DFT results

[rev-vdW-DF2] Ru(cyclo[CCHCHCHCH]) adsorbed on Ru(0001) precovered with 3.9 O per nm², simulation cell of 1.02 nm² in the surface plane: net Bader charge of the adsorbate = -0.27 e, ΔWF on adsorption = -0.80 eV, harmonic ν_max of the adsorbate = 3100 cm^-1
[rev-vdW-DF2] CHCHCHCHC adsorbed on Si-terminated ZrSi2(021) (axes c < a < b): net Bader charge of the adsorbate = -2.43 e, work function shift on adsorption at 1 adsorbate per 0.92 nm² = -0.70 eV, harmonic ν_max of the adsorbate = 3090 cm^-1
[rev-vdW-DF2] Ru(CO)4 adsorbed on Al-terminated RuAl(100) precovered with 3.7 C2H5 per nm², 1.07 nm² cell (remark: it may split as it lands): net Bader charge of the adsorbate = -2.20 e, ΔWF on adsorption = 0.59 eV, harmonic ν_max of the adsorbate = 2012 cm^-1
[rev-vdW-DF2] Ni(CH3CH(CH3)NCHCNCH(CH3)CH3) on the Si-terminated NiSi2(111) surface: net Bader charge of the adsorbate = -1.24 e, work function shift on adsorption at 1 adsorbate per 1.54 nm² = -0.89 eV, harmonic ν_max of the adsorbate = 3029 cm^-1
[r2SCAN+rVV10] SO2Cl2 adsorbate on the (101) surface of α-cristobalite SiO2 with a single silanol coverage of 4.9 per nm², intact molecule, surface coverage 0.61 nm^-2: net Bader charge of the adsorbate = 0.01 e, vacuum energy level shift on adsorption = 0.08 eV
[r2SCAN+rVV10] CF4 adsorbed on bare W(110), coverage 0.88 per nm², intact: net Bader charge of the adsorbate = -0.05 e, adsorbate-induced work-function shift, Δφ = -0.15 eV
[r2SCAN+rVV10] adsorbed NH3 on the distorted bare c-TaN(100) surface, intact molecule, surface coverage 0.65 nm^-2 (remark: the thin slab distorts; the surface is metastable, as it has a lower form): net Bader charge of the adsorbate = 0.06 e, adsorbate-induced work-function shift, Δφ = -0.43 eV
[rev-vdW-DF2] CH2N adsorbed on Si-terminated hexagonal MoSi2(10-11): net Bader charge of the adsorbate = -2.02 e, work function shift on adsorption at 1 adsorbate per 1.07 nm² = -0.27 eV, harmonic ν_max of the adsorbate = 2958 cm^-1